transition-state theory on r2SCAN+rVV10 run on bare TiN(100) slab, Mo(CO)6 adsorbed on a full inhibitor layer of 1,2,4-triazole (bound by triazole → C2H2N3* + ½ H2; 5.6 per nm²), simulation cell cross-section 1.78 nm² (remark: not checked against measurements; with estimated vibrations) finished: Arrhenius activation energy of molecular desorption (250 °C) = 0.55 eV, log10 of the prefactor of molecular desorption in s⁻¹ (250 °C) = 16.4, log10 of the rate constant of molecular desorption in s⁻¹ (150 °C) = 9.8, log10 of the rate constant of molecular desorption in s⁻¹ (250 °C) = 11.1, log10 of the rate constant of molecular desorption in s⁻¹ (350 °C) = 11.9
rev-vdW-DF2//r2SCAN+rVV10 run on amorphous HfO2 with 6.7 OH per nm², reaction O-[C3H9Si]* + InMe3 → O-InMe2* + [C3H9Si]Me (InMe3 = trimethylindium) at a full inhibitor layer of (dimethylamino)trimethylsilane (bound by SiMe3(NMe2) + H* → SiC3H9* + C2H7N; 2.5 per nm²), less one molecule per cell,, 1.19 nm² cell (remark: not checked against measurements; one patch of a glass that a learned potential made) finished: transition-state energy (relative to the separated reactants) = 1.36 eV, activation barrier (from the adsorbed state) = 2.28 eV, reaction energy (from the separated reactants to the adsorbed products) = -0.18 eV, reaction energy (from the separated reactants to the separated products) = 0.23 eV
transition-state theory on rev-vdW-DF2//r2SCAN+rVV10 run on Ru(0001), with a quarter layer of O in hcp hollows (2×2), bis(ethylcyclopentadienyl)ruthenium adsorbed on a full inhibitor layer of aniline (bound by aniline → C6H6N* + ½ H2; 4.0 per nm²), 1.76 nm² cell, gas at 10 Pa (remark: not checked against measurements; with estimated vibrations) finished: log10 of the equilibrium fractional coverage by the intact molecule, ignoring reactions (250 °C) = -9.4
transition-state theory on optB88-vdW//r2SCAN+rVV10 run on amorphous SiO₂ with 4.1×10¹⁴ OH/cm², dicarbonyl(methylcyclopentadienyl)(nitrosyl)molybdenum adsorbed on a full inhibitor layer of bis(dimethylamino)dimethylsilane (bound by SiMe2(NMe2)2 + H* → SiC4H12N* + C2H7N; 2.1 per nm²), simulation cell cross-section 1.45 nm² (remark: not checked against measurements; one patch of a glass that a learned potential made; the slab has a lower form; with estimated vibrations) finished: Arrhenius activation energy of molecular desorption (250 °C) = 0.90 eV, log10 of the rate constant of molecular desorption in s⁻¹ (150 °C) = 7.2, log10 of the rate constant of molecular desorption in s⁻¹ (250 °C) = 9.2, log10 of the rate constant of molecular desorption in s⁻¹ (350 °C) = 10.6